First-principles data

BaMg6Ag2 (P4/mmm) | HSE06 (remark: doubtful: it includes the strain energy of another functional's geometry) | heat of formation: -0.12 eV per atom
InLa$_{3}$Mg$_{2}$ (C2/m), cadmium substitutional on indium (Cd$_{In}$), 1 in every 4 substituted | PBEsol | substitution energy: 0.46 eV
SrAuP (P-6m2), (11-20) surface, 10.6 Å film | vdW-DF2 | density of states within about 0.2 eV of the Fermi energy: 0.103 states/eV per atom
Rh$_{3}$Mg$_{2}$Si (Cmmm) | PET-OMAD-S (machine-learned potential) | lowest zone-center optical phonon frequency (negative if imaginary): 106.0 cm⁻¹
KMnSbCl6 (P312), neutral H interstitial, 27-atom cell, from the pure elements | HSE06 (remark: doubtful: it includes the strain energy of another functional's geometry) | formation energy E$_{f}$: 1.88 eV
(001)-oriented Ir$_{4}$BaSi$_{4}$ surface (I4/m), 6.1 Å slab | r2SCAN | density of states within about 0.2 eV of the Fermi energy: 0.599 states/eV per atom
A15 SnNb$_{3}$, platinum substitutional on tin (Pt$_{Sn}$), 1 in every 8 substituted | PBEsol | substitution energy: -0.70 eV
(11$\bar{2}$0)-oriented KClF$_{2}$ surface (R$\bar{3}$m), 13.0 Å slab | r²SCAN+D3(BJ)-ATM | surface energy: 0.23 J/m2
Nb2Co2GaSb (I-42d), Ta substituting for Nb, 1 in 8 | PBE0 | calculated largest eigenvalue gap in the neighborhood of the Fermi level: 1.936 eV | calculated E$_{LUMO}$ − E$_{HOMO}$: 1.936 eV
Ga3SiCN3 (Pm), neutral C vacancy, 32-atom cell, from the pure elements | PBEsol | formation energy E$_{f}$: 4.29 eV
tau4-Al$_{3}$FeSi$_{2}$ (Pbcn), germanium substitutional on aluminum (Ge$_{Al}$) (10-fold site), 1 in every 12 substituted | r²SCAN+rVV10 (remark: doubtful) | density of states within about 0.4 eV of the Fermi energy: 0.244 states/eV per atom
In$_{3}$Pt$_{12}$Zr (P4/mmm) | PBEsol | density of states within about 0.4 eV of the Fermi energy: 0.575 states/eV per atom
CuCo$_{6}$Ti$_{5}$ (Immm) | PBEsol | density of states within about 0.4 eV of the Fermi energy: 0.917 states/eV per atom | G$_{H}$: 51.43 GPa | isotropic Young's modulus in the Voigt–Reuss–Hill (VRH) scheme: 142.1 GPa | ν (Hill average): 0.382 | aggregate compressional wave velocity V$_{P}$: 6.015 km/s | shear sound speed (polycrystalline): 2.630 km/s
Pd$_{4}$Co (C2/m) | HISS (remark: doubtful: the cells may be in different spin or electronic states, so their differences needn't come from the stated change) | density of states within about 0.4 eV of the Fermi energy: 0.397 states/eV per atom
BaMgCu (P4/nmm), (100) surface, 10.8 Å film | PBEsol | vacuum work function: 2.95 eV
Sc$_{2}$GeO$_{5}$ (C2/c), neutral oxygen vacancy (V$_{O}$) (site 7 of 8), 48-atom cell, chemical potentials of the pure elements | optB88-vdW (remark: doubtful: it includes the strain energy of another functional's geometry) | formation energy E$_{f}$: 7.00 eV